Calculated properties

4H-silicon carbide, Mo-for-Si substitution (MoSi), 4H structure, k site of the Si sublattice, charge state 0, 2S = 2 by r²SCAN -> distance between Mo and its 3 nearest C neighbours 2.03 Å, longitudinal force constant Φ_L(Mo–C) for the 3 C atoms nearest to Mo 12.7 eV/Å², separation between molybdenum and its 4th closest neighboring carbon atom 2.07 Å, bond-stretching force constant k between Mo and its 4th closest C atom 10.3 eV/Å²